Formula, System, Method, Remark, Shift in the O K-edge absorption threshold with respect to the same atom without the defect [eV], O K-edge NEXAFS centroid shift referenced to the same atom without the defect [eV]
amorphous InGaZnO_x (In/Ga/Zn molar ratio 2/1/2), "O atom (neighbours Ga at 1.91 Å (which has 4 O), Zn at 2.02 Å (4 O), Zn at 2.15 Å (4 O), In at 2.18 Å (5 O); 2.38 Å from the defect) at an O vacancy (charge +2; the missing O was bonded to 1 In, 1 Ga and 2 Zn; nearest metals Ga at 2.1 Å, Zn at 2.4 Å, In at 2.6 Å, Zn at 2.8 Å and In at 3.1 Å)", LAK with a full core hole on r2SCAN geometries, such values missed their lab check; a learned potential made the glass; includes a lasting rearrangement of the glass, 0.32, -0.15
amorphous In-Zn oxide (In:Zn = 5:1), "O atom (neighbours Zn at 2.04 Å (which has 4 O), In at 2.07 Å (5 O), In at 2.16 Å (6 O), In at 2.52 Å (6 O); 2.38 Å from the defect) at an O vacancy (charge +2; the missing O was bonded to 4 In; nearest metals In at 2.4 Å, In at 2.4 Å, In at 2.5 Å, In at 2.6 Å and Zn at 3.7 Å)", r2SCAN with half a core hole, such values missed their lab check; a learned potential made the glass, -0.69, -0.31